DFT results

DFT-LDA gives hexagonal AuS in P6_3/mmc, hexagonal a formation enthalpy of 0.2 eV atom⁻¹. RPA@PBEsol gives tetragonal RhFe2Cr in I-4m2, tetragonal (remark: doubtful: it includes the strain energy of another functional's geometry) a formation enthalpy of 0.0 eV atom⁻¹.